MACE-MPA-0 (machine-learned potential) gives CdZn2STe2 (No. 119) (ε_[001] = +1.5%, uniaxial) a lowest optical phonon frequency at Γ (imaginary shown as negative) of 35.34 1/cm.

DFT (r2SCAN) gives Mg2SiGeAs4 (No. 82) a lowest optical phonon frequency at Γ (imaginary shown as negative) of 81.32 1/cm.

rVV10 gives BiSCl (bismuth thiochloride) (No. 156) (in the BiSBr lattice) a lowest optical phonon frequency at Γ (imaginary shown as negative) of 91.78 1/cm.

DFT (r2SCAN) gives CoSi (cobalt monosilicide) (No. 62) (+1.2% biaxial strain parallel to (001)) a lowest optical phonon frequency at Γ (imaginary shown as negative) of 154.7 1/cm.

DFT-PBEsol gives Hf2Mo (No. 164) a lowest optical phonon frequency at Γ (imaginary shown as negative) of 31.28 1/cm.

HSE06+D3(BJ) gives 2H-vanadium(IV) telluride a lowest optical phonon frequency at Γ (imaginary shown as negative) of 28.41 1/cm.

DFT-PBEsol predicts that Ta2CrRu (No. 225) has a lowest optical phonon frequency at Γ (imaginary shown as negative) of 168.6 1/cm.

DFT-PBEsol predicts that YPt5Al2 (No. 139) has a lowest optical phonon frequency at Γ (imaginary shown as negative) of 75.60 1/cm.

DFT-PBEsol gives Mg6SO3Se2 (No. 1) a lowest optical phonon frequency at Γ (imaginary shown as negative) of 60.71 1/cm, a mean electronic dielectric constant ε∞ of 4.519 and a directionally averaged long-wavelength refractive index of 2.126.

PET-MAD-S 1.6 (machine-learned potential) predicts that Ca4Cu2SbAsBi2 (No. 8) has a lowest optical phonon frequency at Γ (imaginary shown as negative) of 46.11 1/cm.

DFT (r2SCAN) gives SnGe5S2Te4 (No. 8) a lowest optical phonon frequency at Γ (imaginary shown as negative) of 23.50 1/cm.

PET-OMAD-S (machine-learned potential) gives Ba2AgAuO4 (No. 12) (strained +1.12% in shear between [100] and [001]) a lowest optical phonon frequency at Γ (imaginary shown as negative) of 31.06 1/cm.

PET-OMat-S (machine-learned potential) predicts that Sc3Cu3SiGe2 (No. 189) has a lowest optical phonon frequency at Γ (imaginary shown as negative) of 112.9 1/cm.

DFT (r2SCAN) predicts that SrHfP2O8 (No. 164) has a lowest optical phonon frequency at Γ (imaginary shown as negative) of -36.11 1/cm, a mean electronic dielectric constant ε∞ of 2.887, a directionally averaged long-wavelength refractive index of 1.699 and a birefringence Δn (ne − no) of 0.005.

DFT-PBEsol predicts that KLiO2 (No. 194) has a lowest optical phonon frequency at Γ (imaginary shown as negative) of -83.33 1/cm, a mean electronic dielectric constant ε∞ of 2.802, a directionally averaged long-wavelength refractive index of 1.674 and a birefringence Δn (ne − no) of 0.143.

r²SCAN+D3(BJ) predicts that Al4Te2SeS (No. 160) has a lowest optical phonon frequency at Γ (imaginary shown as negative) of 20.90 1/cm.